Computed values

According to derived from a search for surface states (r²SCAN), orthorhombic CuAlTe$_2$ (space group Pmc2$_1$) has a surface-to-bulk band gap ratio (semilocal DFT) of 100 %.